Calculated properties

1. orthorhombic MgZn₇Pd₂O₁₀ (Pmm2): DD-r2SCANH with spin-orbit coupling excess of the least direct gap over the band gap by DD-r2SCANH 0.63 eV
2. trigonal Nb₂V₄O₉ (P3c1): r2SCAN+U with independent particles and r2SCAN+U's gap, at long wavelengths long-wave birefringence by independent particles 0.124, long-wave refractive index by independent particles 3.29
3. pyrite-type PtP₂, (110) face: r2SCAN surface energy 2.0 J/m2
4. Sc3C4 (Immm): r2SCAN formation energy -0.5 eV/atom
5. Mn2Si (P63/mmc): r2SCAN mean ε2 of the transitions between bands from 800 to 2500 nm 27.7, mean absorption of a small sphere in water from 700 to 1350 nm 5.9 μm² per μm³, mean absorption of a small sphere in water from 400 to 700 nm 17.1 μm² per μm³
6. SrNb2O4 (Pbcm): r2SCAN's bands fitted to HSE06's (with spin-orbit coupling) band gap of the bands used, in HSE06 with spin-orbit coupling 1.86 eV
7. Sr3SnS4 (R3m), wavelength: 580, thickness: 500, diameter: 5, bias: 0, gap: HSE06, bands: semilocal: HSE06, with r2SCAN's spin-orbit correction calculated band gap in the photodiode 1.40 eV
8. cubic BaTaO₃ (Pm3̄m): r2SCAN, from the Fermi surface mean plasma frequency 4.89 eV
9. D1a WNi₄, compare: elements: PBEsol band gap in PBEsol 0.00 eV
10. trigonal NaMn₂Te₃ (P3̄m1): r2SCAN magnetic moment 1.5 μB/atom
11. monoclinic Cs₃GaS₃ (C2/m): r2SCAN magnetic moment 0.0 μB/atom
12. Ca2TiNbO6 (R-3): r2SCAN+rVV10 formation energy -3.3 eV/atom
13. tetragonal Zn₄TeS₃ (I4̄2m): r2SCAN+rVV10 bulk modulus 72 GPa
14. monoclinic AgCuF₅ (C2/c), gap: HSE06, wavelength: 193, thickness: 500: r2SCAN with independent particles and HSE06's gap, where absorption reaches 1 per μm (remark: by direct transitions alone, 0.10 eV above the indirect gap) photon energy at which absorption reaches 1 per μm 2.21 eV
15. trigonal RbK₂TbV₂O₈ (P3̄m1): r2SCAN+rVV10 formation energy -2.9 eV/atom
16. tetragonal Y₁₅Bi₄Mg₅AsSe₁₅ (P4/mmm): r2SCAN+rVV10, from the optical spectrum plasma energy of the free electrons 3.80 eV
17. tetragonal BaSrF₄ (P4/mmm): PBEsol mean linear thermal expansion at 300 K in the full quasi-harmonic approximation by PBEsol 23.5 10⁻⁶/K, share of the positive part of the expansion at 300 K that modes with a negative Grüneisen parameter cancel, by PBEsol 0.00 %
18. tetragonal La₃Ge₆N₁₁ (P4bm): r2SCAN volume 14 Å³/atom
19. CsLiBe2I6 (P1): r2SCAN+rVV10 calculated band gap 4.4 eV
20. tetragonal Nb₆IrSi (P4̄m2), spin-orbit: if heavy: Eliashberg theory (on r2SCAN's linear response, with PBEsol's spin-orbit correction) coherence length without defects in r2SCAN, with any correction for spin-orbit coupling 35 nm, spread of the superconducting gap over the Fermi surface in r2SCAN, with any correction for spin-orbit coupling 34 %, product of λ and the phonons' mean square energy in r2SCAN, with any correction for spin-orbit coupling 313 meV²
21. hexagonal KTmO₂ (P6₃/mmc): r2SCAN electronic permittivity by r2SCAN 3.32
22. orthorhombic AgGe₂P₃ (Cmc2₁): Meep, on r2SCAN with the gap of HSE06 wire-grid extinction ratio at 365 nm 40.2 dB, wire-grid transmittance at 365 nm 63 %
23. NbNOF6 (R3), (3-1-24) surface: r2SCAN+rVV10 (remark: perhaps lowered by a distortion) surface energy 0.2 J/m2
24. trigonal NaLi₃CaC₁₈As (P3m1): r2SCAN bulk modulus 124 GPa
25. 3R-MoSeS, gap: G0W0, wavelength: 365, period: 100, width: 30, height: 150: r2SCAN with the gap of G0W0@r2SCAN, with independent particles film's refractive index n at 365 nm 3.70, film's extinction coefficient k at 365 nm 2.31
26. triclinic CaCo₆O₁₂ (P1̄): r2SCAN+U density 4.35 g/cm³, energy above competing phases 87 meV/atom
27. cubic Co₂GaAl (Fm3̄m): r2SCAN, with independent particles film's extinction coefficient k at 193 nm 2.03, film's refractive index n at 193 nm 2.86, thickness for an optical density of 3 at 193 nm 50 nm
28. β-Sn (I4₁/amd), (101) face: r2SCAN surface energy 0.5 J/m2 [lab value: Sn (I41/amd): mean surface energy 0.685 J/m² (in Sn vapour, wire stretching)]
29. hexagonal Co₅Ge₃ (P6̄2m): r2SCAN formation energy 0.0 eV/atom
30. tetragonal SrCaN₄ (P4/mmm): r2SCAN density 3.57 g/cm³, energy above competing phases 27 meV/atom, cohesive energy 4.46 eV/atom, states at Fermi level 0.06 per eV per atom
31. hexagonal AlTi₆N₄ (P6₃/mmc): r2SCAN formation energy -1.6 eV/atom
32. triclinic Ni₄TaNb₄Sb₃O₂₄ (P1̄): Meep, on r2SCAN+U with the gap of HSE06 wire grid's extinction ratio at 193 nm 45.6 dB, wire grid's transmittance at 193 nm 27 %